PBEsol run on zinc-blende cadmium(II) telluride, pressurized to 1 GPa finished: bulk modulus = 46 GPa; vs experiment: CdTe (cubic, F-43m) at ambient pressure: bulk modulus = 42.4 GPa (298 K)
rVV10 run on PtNiS4 in No. 10 finished: bulk modulus = 56 GPa
PBEsol run on HfTiCo2W2 in No. 44 finished: bulk modulus = 222 GPa
PET-OMat-S (machine-learned potential) run on LaNi2In2B in No. 123 finished: bulk modulus = 100 GPa